DFT results

Q: What does r2SCAN meta-GGA give for trigonal Zn₂Pt₂MgLa in #164?
A: The Pt-site Vzz is 20.5 ×10²¹ V/m² and the asymmetry parameter of the electric field gradient at Pt is 0.00.

Task: estimate the r2SCAN meta-GGA result for monoclinic AuRbH₄ in #15.
Answer: Au-site Vzz 96.5 ×10²¹ V/m² and asymmetry parameter of the electric field gradient at Au 0.01

Q: What does r2SCAN with HSE06 band edges give for a Si_Al center in krieselite (Al₂GeO₄F₂) (at the chemical potential limit most favorable to the defect)?
A: The defect formation energy at mid-gap is 0.78 eV.

Q: What does r2SCAN meta-GGA give for grossular garnet Al₂Ca₃Si₃O₁₂ (calculated at 300 K)?
A: The median mean free path of heat-carrying phonons is 70 nm, the median heat-carrier speed is 5.2 km s⁻¹ and the median lifetime of heat-carrying phonons is 14 ps.

Q: What does r2SCAN meta-GGA give for Te replacing Si at the interface between Si(110) and SiO₂, graded interface structure (0.8×10¹⁴ cm⁻²) (remark: another sort of site lies lower; a nearly equal site gives another shift; an idealized interface; this method failed its lab check)?
A: The interface segregation energy E_seg with respect to bulk Si is -0.71 eV and the dopant-induced potential step at the SiO₂/Si interface (positive when SiO₂ bands rise relative to Si) is -0.01 eV.

Q: What does r2SCAN+rVV10 with HSE06 band edges give for S on In's site in InGaS3 in Cmc21 (in the growth that favours it most)?
A: The formation energy (charge +1, Fermi level at VBM) is 0.80 eV.

Q: What does r2SCAN+rVV10 with HSE06 band edges give for a Cdᵢ center in tetragonal Cd₄MgS₅ in #82 (remark: further charges may be stable)?
A: The (+2/+1) level relative to the valence band maximum is 2.42 eV, the (+2/+1) level's depth below the conduction band minimum is 0.16 eV, the (+1/0) level relative to the valence band maximum is 2.51 eV and the (+1/0) level's depth below the conduction band minimum is 0.08 eV.

Task: estimate the HSE06 with spin–orbit coupling result for monoclinic AgPSe₃ in #12.
Answer: undoped Seebeck coefficient along the best-conducting direction at 900 K -242 μV/K, 900 K undoped thermopower along the axis of second-highest σ -5 μV/K and S (undoped, third-best conducting axis, 900 K) 407 μV/K

Task: estimate the HSE06 with spin–orbit coupling result for orthorhombic CuLaCaSe₂S in #63.
Answer: thermoelectric power of the undoped crystal parallel to the c axis at 900 K -251 μV/K

Q: What does r2SCAN with spin–orbit coupling give for Ni2RhGe in P4/mmm?
A: The magneto-crystalline anisotropy energy density K_MCA is 0.50 MJ/m³, the magnetocrystalline anisotropy energy is 0.075 meV per magnetic atom, the μ₀H_a is 5.4 T, the magnetic hardness parameter √(K/(μ₀M_s²)) is 3.38 and the BH_max limit is 11 kJ/m³.

Q: What does r2SCAN with spin–orbit coupling give for tetragonal PtRh₅Ni₂ in #139?
A: The orbital moment of Ni for c-axis magnetisation is 0.041 Bohr magnetons, the orbital moment of Pt for c-axis magnetisation is 0.068 Bohr magnetons and the platinum orbital moment m_orb for S ∥ a is 0.048 Bohr magnetons.

Q: What does r2SCAN+rVV10 with HSE06 band edges give for BaNb₂O₆ (010) on top of Bi₂Sn₂O₇ (110)?
A: The CBM of BaNb₂O₆ relative to Bi₂Sn₂O₇ is -0.05 eV.